Calculated properties

Within LDA+U, the (010) surface of MgCu2O3 (Pmmn) (18.7 Å film) (remark: doubtful: it includes the strain energy of another functional's geometry) is found to have a surface energy of 1.71 J m-2.
A (11-20)-oriented surface of titanium rhodium nickel antimonide (Ti2RhNiSb2) (R3m, No. 160) (film thickness 6.3 Å) was studied in PBEsol, where its vacuum work function equals 4.28 eV.